Calculated properties

We ran r2SCAN+rVV10 on a surface Mo atom (bonded to H and 10 Mo, and to C of the adsorbate; level with the adsorbate-free surface's top heavy atom; one of 4 alike) beside intact adsorbed HfCp2Me2 on adsorbate-free Mo (110) facet (coverage 0.89 per nm²) (remark: partly dissociated, with a bond stretched by over 18%; at best metastable, as a reacted form is lower) and found that its length of the Mo–H bond is 2.02 angstrom, its d_min(Mo–Mo) is 2.66 angstrom, its longest Mo–Mo bond length is 3.17 angstrom and its d(Mo–C_ads) is 2.45 angstrom.